YHBrI (P-3m1), sheet, 3 layers
functional: r2SCAN+rVV10
me*: 1.31 m₀

Ag2Cr2SiS6 (#12)
functional: WC
remark: not the ground state; doubtful: the gap is so narrow that the bands may be inverted
me*: 0.50 m₀

MgPb4Se5 (#12)
functional: DFT-PBEsol
me*: 0.19 m₀

NaTaN2 (#122)
functional: vdW-DF3-opt1
me*: 0.72 m₀

PbGeGa2F10 (#5)
functional: DFT (LDA)
me*: 0.62 m₀

Zn6Te5S (#157)
functional: DFT-r2SCAN
me*: 0.15 m₀

NaLiReI6 (#149)
functional: DFT-PBEsol
remark: not the ground state
me*: 0.86 m₀

K2MgZrSeS3 (#6)
functional: DFT-r2SCAN
me*: 0.64 m₀

Ga2Al3PAs4 (#160)
functional: DFT-PBEsol
me*: 0.11 m₀

MgPb2S3 (#164)
functional: HISS
me*: 0.30 m₀

BiAs2SbSe2Te4 (#6)
functional: r2SCAN+D3(BJ)
me*: 0.34 m₀

Ba2HgSb2 (Cmc21)
functional: HSEsol
me*: 0.11 m₀